Calculated properties

compound; space group; method; volume per atom [A^3/atom]
Sr4Bi2O; I4mm; mBEEF; 32.3